When n-type carriers in Sr2Ta2O7 (Fd-3m, #227) is calculated with HSE06+SOC, the 900 K Seebeck coefficient when doped to 1e+18 carriers per cubic centimeter is -728 μV K⁻¹, the 900 K Seebeck coefficient when doped to 1e+19 carriers per cubic centimeter is -530 μV K⁻¹, the 900 K Seebeck coefficient when doped to 1e+20 carriers per cubic centimeter is -334 μV K⁻¹ and the 900 K Seebeck coefficient when doped to 1e+21 carriers per cubic centimeter is -153 μV K⁻¹.
We ran r2SCAN+rVV10 on Ba3TaAs3O (Pnma) and found that its √⟨u_a²⟩ of As at 298 K is 0.114 Å, its RMS atomic displacement (As, b axis, 298 K) is 0.115 Å, its rms thermal displacement of As atoms parallel to c at 298 K is 0.113 Å, its √⟨u_a²⟩ of O at 298 K is 0.092 Å, its RMS atomic displacement (O, b axis, 298 K) is 0.110 Å and its rms thermal displacement of O atoms parallel to c at 298 K is 0.112 Å.
When La3BiO7 (Cmcm, #63) is calculated with r2SCAN meta-GGA, the centre wavenumber of the strongest Raman band is 606 cm⁻¹, the area percentage of the strongest Raman peak is 52, the Raman scattering efficiency of the most intense mode is 1500 ×10⁻⁹ per cm per sr, the sum of the scattering efficiencies of all Raman lines is 2900 ×10⁻⁹ per cm per sr and the average high-frequency dielectric constant ε_∞ is 4.59.
We ran r2SCAN meta-GGA on BaAg2GeF8 (P2/m, #10) and found that its static dielectric constant is 8.
We ran HSE06+SOC on p-type transport in Na4P2S6 (C2/m, #12) and found that its 900 K Seebeck coefficient when doped to 1e+18 carriers per cubic centimeter is 743 μV K⁻¹, its 900 K Seebeck coefficient when doped to 1e+19 carriers per cubic centimeter is 545 μV K⁻¹, its 900 K Seebeck coefficient when doped to 1e+20 carriers per cubic centimeter is 347 μV K⁻¹ and its 900 K Seebeck coefficient when doped to 1e+21 carriers per cubic centimeter is 156 μV K⁻¹.
We ran r2SCAN+SOC on n-type carriers in Sr5CaO6 (C2/m, #12) and found that its 300 K Seebeck coefficient when doped to 1e+18 carriers per cubic centimeter is -520 μV K⁻¹, its 300 K Seebeck coefficient when doped to 1e+19 carriers per cubic centimeter is -323 μV K⁻¹, its 300 K Seebeck coefficient when doped to 1e+20 carriers per cubic centimeter is -143 μV K⁻¹ and its 300 K Seebeck coefficient when doped to 1e+21 carriers per cubic centimeter is -36 μV K⁻¹.
We ran r2SCAN meta-GGA on LaRhGe2 (Cmcm, #63) and found that its dimensionless electron–phonon coupling (EPC) strength λ is 0.58, its proportion of the total e-ph coupling strength λ carried by the three lowest-lying branches is 25 %, its superconducting critical temperature T_c is 1.8 K, its anisotropic superconducting transition temperature is 1.9 K, its Tc (McMillan) is 2.0 K and its critical temperature T_c estimated with the Allen–Dynes equation is 2.1 K.
We ran r2SCAN meta-GGA on rhombohedral CdTiO3 and found that its 1D u_rms(Cd) at 298 K is 0.080 Å, its 1D u_rms(Ti) at 298 K is 0.069 Å and its 1D u_rms(O) at 298 K is 0.081 Å.